According to G0W0@ωB97X-D3(BJ)//ωB97X-D3(BJ), gaseous CaH2 (name: calcium dihydride) (remark: not checked against measurements) has an IE of occupied level 2, numbered from the top with degenerate levels merged of 9.6 eV.